Relaxed structures from a DFT study of Au on Si's site next to interstitial Cr in Si (Fd-3m)

They can include metastable forms and reference structures, such as a clean host or a free molecule. Learned potentials proposed many of the starting structures, and made any amorphous part.

A periodic cell (AuCrSi255, charge +1, net moment 4 μB), relaxed in r2SCAN:
257
Lattice="-10.8885 10.8885 10.8885 10.8885 -10.8885 10.8885 10.8885 10.8885 -10.8885" pbc="T T T"
Si 8.175 10.88 -8.173
Si 10.845 8.129 -8.125
Si 9.49 6.79 -6.769
Si 6.807 9.528 -6.805
Si 12.248 9.502 -6.821
Si 9.53 12.241 -6.808
Si 6.808 14.965 -6.81
Si 10.895 10.879 -5.454
Si 5.442 5.449 -5.443
Si 10.88 5.434 -5.431
Si 8.145 8.167 -5.423
Si 13.609 8.161 -5.444
Si 5.444 10.892 -5.443
Si 8.166 13.607 -5.444
Si 9.523 4.079 -4.072
Si 14.972 4.083 -4.084
Si 6.791 6.808 -4.069
Si 12.246 6.802 -4.082
Si 4.082 9.53 -4.082
Si 9.527 9.528 -4.086
Si 6.802 12.254 -4.08
Si 4.079 14.989 -4.062
Si 10.894 2.72 -2.72
Si 16.334 2.723 -2.722
Si 2.72 5.449 -2.72
Si 8.165 5.449 -2.72
Si 13.612 5.444 -2.724
Si 5.436 8.17 -2.714
Si 10.887 8.168 -2.724
Si 2.722 10.891 -2.721
Si 8.165 10.892 -2.722
Si 5.435 13.617 -2.713
Si 2.696 16.366 -2.693
Si 4.088 1.391 -1.366
Si 9.539 1.362 -1.358
Si 14.974 1.361 -1.36
Si 1.361 4.086 -1.362
Si 6.806 4.094 -1.359
Si 12.254 4.084 -1.36
Si 4.079 6.808 -1.357
Si 9.528 6.81 -1.36
Si 1.36 9.53 -1.36
Si 6.804 9.53 -1.36
Si 4.077 12.251 -1.355
Si 6.787 14.987 -1.357
Si 1.346 14.978 -1.337
Si 10.895 -0.001 0.002
Si 16.334 0 0
Si 2.713 2.722 0.009
Si 13.613 2.723 0
Si 8.21 2.765 -0.013
Si -0.001 5.445 0.001
Si 5.442 5.449 0.002
Si 10.903 5.459 -0.004
Si 2.721 8.17 0.001
Si 8.166 8.168 0
Si -0.001 10.89 -0.001
Si 5.443 10.89 0
Si 2.717 13.612 0.005
Si 5.548 0.098 0.073
Au 2.578 18.948 0.145
Si 9.533 -1.358 1.362
Si 14.974 -1.358 1.364
Si 1.361 1.349 1.36
Si 12.254 1.363 1.363
Si 17.7 1.354 1.36
Si 6.894 1.45 1.403
Si -1.358 4.077 1.358
Si 4.084 4.086 1.36
Si 9.553 4.109 1.366
Si 14.975 4.083 1.361
Si 1.365 6.805 1.357
Si 6.805 6.809 1.361
Si 12.256 6.812 1.361
Si 4.082 9.53 1.361
Si 9.526 9.53 1.36
Si 1.356 12.248 1.366
Si 6.799 12.254 1.36
Si 4.06 14.977 1.376
Si -1.347 20.391 1.362
Si 1.256 17.556 1.465
Si 10.891 -2.722 2.723
Si 16.333 -2.72 2.723
Si 2.721 -0.034 2.689
Si 8.182 -0.004 2.736
Si 13.611 0.005 2.727
Si 0 2.716 2.722
Si 5.438 2.735 2.733
Si 10.894 2.724 2.722
Si 16.335 2.718 2.719
Si 2.721 5.444 2.723
Si 8.167 5.448 2.721
Si 13.611 5.445 2.721
Si 0.009 8.17 2.713
Si 5.442 8.167 2.721
Si 10.887 8.166 2.72
Si 2.722 10.89 2.723
Si 8.161 10.89 2.717
Si -0.009 13.6 2.731
Si 5.439 13.615 2.721
Si 2.687 16.279 2.783
Si 9.529 -4.081 4.085
Si 14.97 -4.079 4.082
Si 6.808 -1.361 4.089
Si 12.25 -1.358 4.084
Si 4.085 1.338 4.067
Si 9.537 1.367 4.092
Si 14.974 1.369 4.091
Si 1.363 4.077 4.08
Si 6.809 4.09 4.091
Si 12.252 4.086 4.084
Si -1.343 6.798 4.065
Si 4.084 6.805 4.083
Si 9.526 6.808 4.083
Si 1.364 9.526 4.083
Si 6.803 9.529 4.081
Si -1.365 12.239 4.087
Si 4.082 12.249 4.086
Si 9.518 12.255 4.073
Si 1.349 14.924 4.132
Si 6.8 14.972 4.083
Si 4.067 17.688 4.074
Si 5.44 -5.439 5.439
Si 10.89 -5.441 5.444
Si 8.171 -2.722 5.448
Si 13.611 -2.72 5.445
Si 5.443 -0.005 5.445
Si 10.894 0.002 5.45
Si 2.723 2.71 5.433
Si 8.166 2.722 5.448
Si 0.004 5.441 5.443
Si 5.444 5.448 5.448
Si 10.881 5.44 5.44
Si 16.323 5.437 5.436
Si -2.691 8.18 5.413
Si 2.724 8.166 5.444
Si 8.162 8.166 5.44
Si 13.6 8.16 5.444
Si -5.434 10.9 5.435
Si 0.005 10.887 5.446
Si 5.445 10.887 5.444
Si 10.874 10.884 5.429
Si -2.719 13.614 5.441
Si 8.162 13.611 5.444
Si 13.608 2.734 5.456
Si 2.723 13.582 5.473
Si -4.016 6.769 6.738
Si 9.519 -6.798 6.801
Si 14.969 -6.794 6.804
Si 6.802 -4.082 6.802
Si 12.249 -4.08 6.805
Si 4.08 -1.365 6.804
Si 9.53 -1.359 6.807
Si 1.362 1.354 6.798
Si 6.804 1.36 6.806
Si 12.25 1.366 6.812
Si -1.356 4.076 6.802
Si 4.085 4.075 6.797
Si 9.527 4.084 6.811
Si 1.365 6.802 6.803
Si 6.808 6.806 6.809
Si 12.236 6.804 6.8
Si -1.35 9.525 6.805
Si 4.085 9.525 6.806
Si 9.52 9.527 6.803
Si 1.364 12.231 6.824
Si 6.804 12.249 6.806
Si -4.077 12.254 6.799
Si -5.371 8.114 8.095
Si 10.876 -8.153 8.172
Si 8.162 -5.44 8.166
Si 5.444 -2.723 8.165
Si 10.889 -2.721 8.168
Si 2.722 -0.001 8.164
Si 8.166 -0.001 8.165
Si 0.003 2.718 8.164
Si 5.444 2.722 8.165
Si 10.89 2.727 8.172
Si -2.714 5.437 8.175
Si 2.723 5.439 8.162
Si 8.171 5.449 8.171
Si 0.006 8.164 8.167
Si 5.445 8.166 8.166
Si 10.888 8.167 8.162
Si -2.712 10.9 8.155
Si 2.726 10.878 8.177
Si 8.164 10.885 8.167
Si -5.433 13.62 8.155
Si 6.812 -6.812 9.525
Si 4.085 -4.086 9.525
Si 9.527 -4.083 9.526
Si 1.358 -1.358 9.525
Si 6.804 -1.363 9.525
Si -1.367 1.368 9.525
Si 4.082 1.36 9.525
Si 9.524 1.361 9.528
Si 1.361 4.082 9.524
Si 6.805 4.083 9.527
Si -6.773 6.837 9.502
Si -1.357 6.808 9.527
Si 4.085 6.802 9.525
Si 9.536 6.801 9.543
Si -4.056 9.538 9.526
Si 1.365 9.523 9.532
Si 6.805 9.524 9.53
Cr -6.806 9.588 9.523
Si 9.54 12.229 9.525
Si 8.175 -8.177 10.887
Si 5.448 -5.448 10.887
Si 2.722 -2.722 10.884
Si 8.167 -2.723 10.887
Si -0.005 0.004 10.887
Si 5.433 -0.011 10.884
Si -2.732 2.732 10.891
Si 2.722 2.722 10.886
Si 8.136 2.693 10.887
Si 0.002 5.444 10.888
Si 5.445 5.443 10.887
Si 10.826 5.39 10.924
Si -5.468 5.473 10.915
Si -2.721 8.16 10.899
Si 2.726 8.167 10.888
Si 8.164 8.161 10.89
Si -10.86 10.858 10.887
Si 6.807 -4.086 12.246
Si 4.078 -1.366 12.246
Si 9.527 -1.362 12.246
Si 6.786 1.342 12.246
Si 1.36 1.362 12.245
Si -1.361 4.085 12.247
Si 4.082 4.084 12.245
Si 1.361 6.813 12.242
Si -6.718 9.553 12.215
Si 9.477 4.035 12.261
Si -4.074 6.803 12.263
Si 6.803 6.802 12.253
Si 8.167 -5.447 13.607
Si 5.443 -2.725 13.605
Si 2.72 -0.002 13.604
Si 8.164 -0.002 13.606
Si 0 2.723 13.605
Si 5.442 2.72 13.605
Si -2.716 5.438 13.618
Si 8.151 5.434 13.619
Si 2.726 5.459 13.596
Si -5.438 8.164 13.61
Si 1.356 4.109 14.945
Si 4.083 -4.08 14.968
Si 1.36 -1.359 14.967
Si 6.805 -1.363 14.961
Si 4.08 1.362 14.96
Si 6.793 4.079 14.976
Si 2.734 2.766 16.288
Si 1.318 1.451 17.604
Si 4.083 -1.351 17.668
Si 2.646 0.1 18.951
Si 1.394 -1.331 20.333

A periodic cell (AuCrSi255, charge +1, net moment 4 μB), relaxed in HSE06:
257
Lattice="-10.8781 10.8781 10.8781 10.8781 -10.8781 10.8781 10.8781 10.8781 -10.8781" pbc="T T T"
Si 8.169 10.868 -8.165
Si 10.836 8.117 -8.118
Si 9.479 6.782 -6.761
Si 6.801 9.519 -6.798
Si 12.235 9.49 -6.815
Si 9.52 12.229 -6.801
Si 6.8 14.949 -6.802
Si 10.885 10.868 -5.451
Si 5.436 5.445 -5.437
Si 10.869 5.429 -5.424
Si 8.136 8.159 -5.417
Si 13.595 8.153 -5.438
Si 5.439 10.881 -5.437
Si 8.158 13.593 -5.439
Si 9.513 4.075 -4.067
Si 14.957 4.078 -4.079
Si 6.784 6.801 -4.064
Si 12.233 6.795 -4.077
Si 4.078 9.521 -4.078
Si 9.517 9.519 -4.082
Si 6.794 12.243 -4.075
Si 4.073 14.978 -4.053
Si 5.452 2.732 -2.733
Si 10.884 2.717 -2.717
Si 16.317 2.72 -2.718
Si 2.716 5.445 -2.717
Si 8.157 5.445 -2.717
Si 13.598 5.438 -2.72
Si 5.43 8.162 -2.71
Si 10.876 8.161 -2.721
Si 2.719 10.879 -2.717
Si 8.157 10.881 -2.72
Si 5.429 13.604 -2.709
Si 4.083 1.398 -1.365
Si 9.531 1.362 -1.355
Si 14.959 1.359 -1.357
Si 1.358 4.084 -1.36
Si 6.8 4.092 -1.356
Si 12.242 4.08 -1.358
Si 4.074 6.802 -1.354
Si 9.519 6.803 -1.359
Si 14.958 6.796 -1.361
Si 1.358 9.52 -1.358
Si 6.797 9.521 -1.359
Si 4.073 12.238 -1.353
Si 6.775 14.975 -1.354
Si 1.341 14.96 -1.333
Si 10.885 -0.002 0.004
Si 16.318 -0.001 0.001
Si 2.709 2.723 0.01
Si 13.6 2.719 0.001
Si 19.046 2.707 0
Si 8.205 2.766 -0.012
Si -0.003 5.44 0.003
Si 5.436 5.445 0.003
Si 16.32 5.434 -0.001
Si 10.892 5.454 -0.003
Si 2.717 8.161 0.002
Si 8.157 8.161 0
Si 5.437 10.879 0
Si 10.871 10.883 -0.001
Si 2.713 13.596 0.006
Si 0.03 21.723 0.001
Si 5.555 0.112 0.072
Au 2.555 18.927 0.165
Si 4.183 -1.325 1.33
Si 9.525 -1.357 1.363
Si 14.959 -1.356 1.364
Si 1.361 1.347 1.357
Si 12.242 1.361 1.363
Si 17.683 1.352 1.36
Si 6.894 1.456 1.41
Si -1.358 4.072 1.359
Si 4.079 4.084 1.361
Si 9.546 4.107 1.367
Si 14.96 4.078 1.36
Si 1.362 6.798 1.357
Si 6.798 6.802 1.361
Si 12.244 6.806 1.36
Si 4.078 9.52 1.361
Si 9.516 9.521 1.359
Si 1.353 12.235 1.366
Si 6.791 12.241 1.359
Si 4.053 14.959 1.379
Si -1.345 20.369 1.361
Si 1.243 17.514 1.475
Si 5.447 -2.725 2.724
Si 10.88 -2.72 2.722
Si 16.318 -2.717 2.722
Si 2.717 -0.037 2.685
Si 8.175 -0.004 2.737
Si 13.599 0.005 2.727
Si -0.001 2.712 2.72
Si 5.432 2.733 2.734
Si 10.883 2.721 2.721
Si 16.319 2.714 2.717
Si 2.717 5.439 2.722
Si 8.158 5.443 2.72
Si 13.597 5.438 2.718
Si 0.007 8.161 2.712
Si 5.436 8.159 2.719
Si 10.875 8.158 2.717
Si 2.719 10.878 2.721
Si 8.151 10.879 2.714
Si -0.011 13.585 2.73
Si 5.433 13.6 2.72
Si 2.683 16.254 2.788
Si 9.519 -4.077 4.082
Si 14.956 -4.075 4.079
Si 6.801 -1.36 4.088
Si 12.239 -1.357 4.082
Si 4.08 1.334 4.063
Si 9.529 1.365 4.091
Si 14.959 1.369 4.09
Si 1.361 4.072 4.077
Si 6.802 4.087 4.09
Si 12.24 4.081 4.081
Si -1.344 6.79 4.063
Si 4.08 6.798 4.08
Si 9.516 6.801 4.08
Si 1.362 9.516 4.08
Si 6.795 9.519 4.077
Si -1.365 12.226 4.084
Si 4.077 12.236 4.084
Si 9.506 12.243 4.069
Si 1.346 14.903 4.135
Si 6.793 14.957 4.081
Si 4.061 17.67 4.071
Si 5.433 -5.435 5.434
Si 10.878 -5.435 5.44
Si 8.162 -2.72 5.444
Si 13.597 -2.717 5.44
Si 5.437 -0.005 5.441
Si 10.884 0.001 5.446
Si 2.719 2.705 5.427
Si 8.158 2.719 5.444
Si 0.002 5.435 5.439
Si 5.438 5.443 5.444
Si 10.87 5.433 5.434
Si 16.305 5.43 5.431
Si -2.69 8.172 5.409
Si 2.72 8.157 5.44
Si 8.153 8.158 5.435
Si 13.585 8.152 5.435
Si -5.428 10.891 5.426
Si 0.004 10.875 5.442
Si 5.439 10.876 5.44
Si 10.86 10.874 5.422
Si -2.717 13.601 5.436
Si 8.153 13.598 5.44
Si 13.594 2.733 5.454
Si 2.72 13.565 5.473
Si -4.011 6.757 6.731
Si 9.507 -6.79 6.796
Si 14.953 -6.787 6.798
Si 6.793 -4.079 6.797
Si 12.236 -4.076 6.799
Si 4.075 -1.364 6.799
Si 9.52 -1.359 6.802
Si 1.359 1.351 6.792
Si 6.797 1.358 6.8
Si 12.238 1.363 6.807
Si -1.356 4.071 6.797
Si 4.079 4.07 6.791
Si 9.517 4.08 6.805
Si 1.363 6.795 6.797
Si 6.8 6.799 6.804
Si 12.222 6.799 6.791
Si -1.348 9.515 6.799
Si 4.08 9.515 6.801
Si 9.509 9.519 6.797
Si -4.074 12.243 6.793
Si 1.362 12.216 6.821
Si 6.797 12.237 6.8
Si -5.36 8.112 8.081
Si -2.706 10.891 8.146
Si 10.863 -8.144 8.165
Si 8.152 -5.435 8.159
Si 5.437 -2.721 8.158
Si 10.878 -2.719 8.161
Si 2.718 -0.001 8.157
Si 8.157 -0.002 8.158
Si 0.002 2.714 8.156
Si 5.437 2.719 8.158
Si 10.878 2.722 8.164
Si -2.711 5.43 8.17
Si 2.72 5.433 8.154
Si 8.163 5.443 8.164
Si 13.562 5.473 8.191
Si 0.006 8.155 8.16
Si 5.439 8.157 8.16
Si 10.873 8.155 8.152
Si 2.724 10.865 8.172
Si 8.155 10.874 8.16
Si 6.805 -6.807 9.518
Si 9.517 -4.08 9.518
Si 1.355 -1.357 9.516
Si 6.797 -1.363 9.517
Si -1.369 1.368 9.517
Si 4.076 1.358 9.516
Si 9.514 1.358 9.52
Si 1.359 4.077 9.515
Si 6.798 4.078 9.518
Si -6.764 6.828 9.491
Si -1.355 6.801 9.519
Si 4.08 6.795 9.517
Si 9.525 6.793 9.536
Si -4.045 9.531 9.519
Si 1.363 9.512 9.525
Si 6.798 9.514 9.522
Cr -6.813 9.569 9.529
Si 9.531 12.215 9.517
Si 2.718 -2.72 10.874
Si 8.157 -2.721 10.877
Si 5.425 -0.013 10.874
Si 10.876 0 10.878
Si -2.732 2.731 10.882
Si 2.718 2.719 10.876
Si 8.124 2.686 10.877
Si 0.002 5.438 10.878
Si 5.439 5.438 10.877
Si 10.807 5.376 10.914
Si -5.467 5.469 10.914
Si -2.715 8.152 10.89
Si 2.723 8.159 10.879
Si 8.156 8.153 10.88
Si 6.8 -4.083 12.235
Si 4.072 -1.366 12.235
Si 9.517 -1.362 12.235
Si 6.776 1.338 12.236
Si 1.357 1.361 12.234
Si -1.361 4.08 12.236
Si 4.077 4.08 12.234
Si 1.359 6.806 12.231
Si 6.796 6.795 12.242
Si 9.462 4.025 12.251
Si -4.069 6.798 12.254
Si 8.158 -5.443 13.595
Si 5.437 -2.723 13.592
Si 2.716 -0.002 13.591
Si 8.155 -0.003 13.593
Si -0.001 2.72 13.593
Si 5.435 2.717 13.592
Si -2.713 5.432 13.606
Si 8.143 5.428 13.606
Si 2.723 5.454 13.583
Si 6.798 -1.363 14.946
Si 4.074 1.361 14.945
Si 1.353 4.107 14.93
Si 4.078 -4.077 14.953
Si 1.356 -1.357 14.952
Si 6.785 4.075 14.962
Si 2.731 2.766 16.271
Si 4.077 -1.347 17.643
Si 1.309 1.457 17.581
Si 2.644 0.113 18.921
Si 1.386 -1.322 20.297

A periodic cell (AuCrSi255, charge +1, net moment 2 μB), relaxed in HSE06:
257
Lattice="-10.8781 10.8781 10.8781 10.8781 -10.8781 10.8781 10.8781 10.8781 -10.8781" pbc="T T T"
Si 10.792 8.103 -8.073
Si 8.146 10.89 -8.147
Si 9.45 6.745 -6.731
Si 10.887 5.421 -5.423
Si 8.131 8.168 -5.412
Si 4.077 4.077 -4.079
Si 9.513 4.069 -4.071
Si 14.955 4.079 -4.081
Si 6.783 6.792 -4.064
Si 12.236 6.798 -4.073
Si 9.517 9.515 -4.069
Si 6.8 12.231 -4.081
Si 10.879 2.714 -2.715
Si 16.313 2.72 -2.721
Si 2.72 5.44 -2.721
Si 8.158 5.438 -2.716
Si 13.598 5.437 -2.718
Si 5.431 8.161 -2.712
Si 10.878 8.156 -2.714
Si 2.718 10.878 -2.72
Si 8.157 10.877 -2.715
Si 5.441 13.59 -2.722
Si 14.954 1.36 -1.361
Si 1.358 4.085 -1.36
Si 6.798 4.077 -1.358
Si 12.236 4.078 -1.359
Si 4.076 6.798 -1.357
Si 9.517 6.797 -1.356
Si 1.359 9.519 -1.36
Si 6.798 9.517 -1.356
Si 4.08 12.234 -1.361
Si 1.368 14.959 -1.358
Si 5.434 0.003 0
Si 10.877 -0.001 0
Si 2.73 2.725 -0.011
Si 8.162 2.721 -0.001
Si 13.596 2.719 0
Si 0 5.445 -0.002
Si 5.44 5.44 -0.001
Si 10.879 5.439 0.001
Si 2.72 8.161 -0.001
Si 8.158 8.158 0.001
Si 0 10.878 0
Si 5.439 10.878 0.001
Si 2.72 13.594 -0.001
Si 20.361 -1.358 1.362
Si 4.09 -1.33 1.39
Si 1.357 1.394 1.362
Si 6.805 1.359 1.358
Si 12.236 1.359 1.359
Si 17.667 1.361 1.357
Si 4.079 4.085 1.361
Si 9.52 4.08 1.36
Si 14.954 4.08 1.358
Si 1.363 6.802 1.356
Si 6.799 6.799 1.361
Si 12.237 6.798 1.361
Si -1.36 9.519 1.359
Si 4.079 9.519 1.36
Si 9.518 9.517 1.361
Si 1.361 12.236 1.359
Si 6.798 12.237 1.36
Si -1.359 14.95 1.358
Si 4.078 14.959 1.352
Si 1.329 17.666 1.39
Si 5.434 -2.72 2.723
Si 10.877 -2.719 2.719
Si 8.161 -0.002 2.718
Si 13.593 -0.008 2.712
Si -0.012 2.732 2.731
Si 5.456 2.735 2.71
Si 10.878 2.72 2.719
Si 16.312 2.72 2.719
Si 2.721 5.445 2.719
Si 8.163 5.443 2.719
Si 13.596 5.438 2.72
Si 0.007 8.162 2.712
Si 5.439 8.159 2.718
Si 10.878 8.159 2.72
Si -2.721 10.878 2.719
Si 2.719 10.878 2.719
Si 8.158 10.877 2.72
Si 0.001 13.595 2.718
Si 5.435 13.6 2.717
Si 2.72 16.321 2.723
Si 2.775 0.086 2.805
Si 14.954 -4.081 4.08
Si 1.357 -1.358 4.114
Si 6.805 -1.362 4.079
Si 12.236 -1.361 4.079
Si 17.667 -1.363 4.081
Si 14.956 1.346 4.065
Si -1.365 1.364 4.084
Si 4.133 1.428 4.148
Si 9.52 1.359 4.079
Si 1.362 4.089 4.081
Si 6.808 4.088 4.084
Si 12.237 4.079 4.079
Si -1.346 6.799 4.065
Si 4.081 6.802 4.08
Si 9.522 6.8 4.08
Si -4.08 9.519 4.079
Si 1.36 9.519 4.079
Si 6.798 9.519 4.078
Si -1.36 12.236 4.079
Si 4.078 12.239 4.076
Si 1.361 14.95 4.079
Si 10.879 -5.435 5.434
Si 16.313 -5.44 5.44
Si 2.73 -2.731 5.445
Si 8.162 -2.721 5.441
Si 13.596 -2.72 5.439
Si 10.878 -0.001 5.44
Si 16.312 -0.001 5.44
Si -2.725 2.724 5.444
Si 8.163 2.719 5.439
Si 13.593 2.698 5.417
Si 0.001 5.444 5.44
Si 5.44 5.443 5.44
Si 10.881 5.442 5.442
Si -2.698 8.162 5.417
Si 2.719 8.16 5.439
Si 8.156 8.157 5.435
Si -5.443 10.875 5.442
Si 0 10.878 5.44
Si 5.435 10.877 5.434
Si -2.72 13.592 5.439
Si 2.721 13.594 5.441
Si -0.012 0.011 5.452
Si 5.456 -0.01 5.455
Si 2.709 2.747 5.467
Si 9.513 -6.79 6.789
Si 6.798 -4.078 6.797
Si 12.236 -4.079 6.798
Si 4.079 -1.359 6.805
Si 9.52 -1.36 6.8
Si 14.954 -1.362 6.8
Si 1.362 1.361 6.809
Si 6.808 1.364 6.808
Si 12.237 1.359 6.799
Si 14.965 4.043 6.763
Si -1.354 4.078 6.797
Si 4.085 4.095 6.815
Si 9.523 4.08 6.8
Si -4.043 6.79 6.763
Si 1.361 6.802 6.8
Si 6.8 6.8 6.799
Si 12.246 6.8 6.801
Si -6.8 9.51 6.801
Si -1.36 9.519 6.799
Si 4.079 9.519 6.798
Si 9.519 9.517 6.792
Si -4.08 12.233 6.8
Si 1.359 12.236 6.8
Si 6.79 12.242 6.789
Si 10.887 -8.143 8.141
Si 13.603 5.396 8.116
Si -5.397 8.152 8.116
Si 8.142 10.868 8.141
Si 8.158 -5.436 8.158
Si 5.44 -2.721 8.16
Si 10.879 -2.719 8.159
Si 2.721 -0.001 8.165
Si 8.163 -0.001 8.163
Si 0.001 2.72 8.164
Si 5.44 2.72 8.163
Si 10.881 2.722 8.162
Si -2.713 5.436 8.156
Si 2.717 5.446 8.166
Si 8.157 5.435 8.155
Si -0.001 8.16 8.158
Si 5.437 8.157 8.157
Si 10.875 8.158 8.163
Si -8.159 10.881 8.163
Si -2.723 10.875 8.162
Si 2.718 10.876 8.159
Si -5.436 13.599 8.155
Si -6.659 6.658 9.378
Si 9.45 -9.45 9.465
Si 6.783 -6.783 9.512
Si 4.076 -4.076 9.518
Si 9.517 -4.076 9.517
Si 1.363 -1.364 9.521
Si 6.799 -1.359 9.519
Si -1.346 1.345 9.519
Si 4.081 1.36 9.522
Si 9.522 1.36 9.52
Si -4.043 4.043 9.51
Si 1.361 4.08 9.522
Si 6.8 4.079 9.52
Si -1.357 6.797 9.517
Si 4.079 6.802 9.522
Si 9.518 6.794 9.514
Si -4.082 9.51 9.52
Si 1.358 9.518 9.518
Si 6.793 9.519 9.518
Si -6.795 12.238 9.514
Si -1.361 12.234 9.52
Au -8.02 8.02 10.739
Si 10.792 -10.793 10.822
Si 8.131 -8.131 10.888
Si 5.431 -5.432 10.881
Si 2.72 -2.721 10.881
Si 8.158 -2.718 10.878
Si 0.007 -0.008 10.882
Si 5.439 -0.002 10.879
Si -2.698 2.698 10.882
Si 2.719 2.719 10.88
Si 8.156 2.715 10.877
Si -5.397 5.396 10.872
Si -0.001 5.438 10.879
Si 5.437 5.437 10.877
Si 10.875 5.443 10.878
Si 8.153 8.147 10.867
Si -2.717 8.157 10.877
Si 2.716 8.157 10.877
Si 5.433 10.877 10.876
Si 9.517 -6.789 12.235
Si 6.797 -4.076 12.236
Si 4.079 -1.36 12.239
Si 1.36 1.359 12.239
Si 6.798 1.358 12.239
Si -1.36 4.079 12.238
Si 4.079 4.078 12.239
Si -4.082 6.8 12.23
Si 1.358 6.798 12.238
Si 6.793 6.798 12.239
Cr -9.513 9.512 12.232
Si -1.359 9.517 12.237
Si 4.076 9.514 12.234
Si 8.157 -5.434 13.597
Si 5.439 -2.719 13.598
Si 2.719 -0.001 13.598
Si 0 2.72 13.598
Si 5.435 2.714 13.597
Si -2.723 5.442 13.595
Si 2.718 5.439 13.596
Si 8.142 5.421 13.588
Si 5.433 8.156 13.597
Si 6.8 -6.801 14.951
Si 4.08 -4.081 14.954
Si 1.361 -1.361 14.956
Si -1.36 1.359 14.956
Si 4.078 1.356 14.958
Si -4.08 4.08 14.953
Si 1.359 4.08 14.956
Si 6.79 4.069 14.962
Si -6.795 6.794 14.958
Si -1.361 6.8 14.954
Si 5.441 -5.442 16.31
Si 2.72 -2.721 16.314
Si 0.001 -0.002 16.315
Si -2.72 2.719 16.312
Si 2.721 2.721 16.314
Si -5.436 5.435 16.319
Si 1.361 1.359 17.67
Si 1.329 -1.33 20.386
